(110) tetragonal Zn₅Cu₄Ag surface (space group P4/mmm, no. 123), 8.1 Å slab
functional: HSE06
electron work function: 4.4 eV

(100) tetragonal CuTbSb₂ surface (space group P4/nmm, no. 129), 4.3 Å slab
functional: r2SCAN
remark: doubtful: the cell isn't fully relaxed
net spin moment: 1.5 μB/atom

Cs2TaBr6 (space group P-3m1), (0001) surface, 18.8 Å film
functional: HSE06
N(E) within ~0.2 eV of E_F: 0.898 states/eV per atom

trigonal ordered In₀.₆₂₅Ga₀.₃₇₅Te₀.₁₂₅Se₀.₈₇₅ (space group P3m1, no. 156), neutral antisite tellurium on the gallium sublattice (Te_{Ga}) (site 2 of 3), 48-atom cell, μ_i = μ_i(pure element)
functional: r²SCAN+D3(BJ)
ΔE_f: 2.5 eV

(100) monoclinic AuAsTe surface (space group C2/m, no. 12), 17.2 Å slab
functional: r2SCAN
N(E) within ~0.2 eV of E_F: 0.172 states/eV per atom

tetragonal AuMoTi₂ (space group P4/mmm, no. 123), neutral antisite titanium on the molybdenum sublattice (Ti_{Mo}), 32-atom supercell
functional: HSE06
N(E) within ~0.4 eV of E_F: 0.690 states/eV per atom

(010) monoclinic TiCoScSi₂ surface (space group C2/m, no. 12), 3.9 Å slab
functional: HSE03
calculated band gap: 0.0 eV

SnCo, film with its surfaces parallel to the (101̄0) planes, ~10 Å thick, outermost Sn replaced by Pb
functional: HSE06
remark: doubtful: the result may owe much to the strain of another method's geometry
N(E) within ~0.2 eV of E_F: 0.272 states/eV per atom